When AuLa<sub>2</sub>S<sub>4</sub> (space group P2<sub>1</sub>/c) is calculated with DFT (r2SCAN), the DOS-weighted average of E − E<sub>VBM</sub> over occupied S 3p states is -2.46 eV.

We ran r²SCAN+U on PuNiRbBr<sub>6</sub> (space group P-31c) and found that its DOS-weighted average of E − E<sub>VBM</sub> over occupied Pu 5f states is -0.60 eV, its Br 4p orbital occupancy per atom is 5.4 and its DOS-weighted average of E − E<sub>VBM</sub> over occupied Br 4p states is -2.07 eV.

When VYSe<sub>2</sub>S<sub>2</sub> (space group P-1) is calculated with r²SCAN+rVV10, the DOS-weighted average of E − E<sub>VBM</sub> over occupied S 3p states is -2.54 eV.

When ThAgRbSe<sub>3</sub> (space group Cmcm) is calculated with r²SCAN+rVV10, the DOS-weighted average of E − E<sub>VBM</sub> over occupied Th 5f states is -1.01 eV, the Se 4p orbital occupancy per atom is 4.7 and the DOS-weighted average of E − E<sub>VBM</sub> over occupied Se 4p states is -1.76 eV.

We ran r²SCAN+rVV10 on TiKCsS<sub>3</sub> (space group C2/c) and found that its DOS-weighted average of E − E<sub>VBM</sub> over occupied S 3p states is -1.89 eV.

We ran r²SCAN+rVV10 on MnTl<sub>2</sub>GeTe<sub>4</sub> (space group I-42m) and found that its DOS-weighted average of E − E<sub>VBM</sub> over occupied Ge 4s states is -9.24 eV, its Ge 4p orbital occupancy per atom is 2.5, its Te 5s orbital occupancy per atom is 1.8, its DOS-weighted average of E − E<sub>VBM</sub> over occupied Te 5s states is -10.76 eV, its Te 5p orbital occupancy per atom is 4.4 and its DOS-weighted average of E − E<sub>VBM</sub> over occupied Te 5p states is -2.18 eV.

When UCdBr<sub>6</sub> (space group C2/m) is calculated with r²SCAN+rVV10, the DOS-weighted average of E − E<sub>VBM</sub> over occupied Br 4p states is -2.61 eV.

When PuCuCsS<sub>3</sub> (space group Cmcm) is calculated with r²SCAN+rVV10, the DOS-weighted average of E − E<sub>VBM</sub> over occupied Pu 5f states is -1.43 eV, the S 3p orbital occupancy per atom is 4.7 and the DOS-weighted average of E − E<sub>VBM</sub> over occupied S 3p states is -2.81 eV.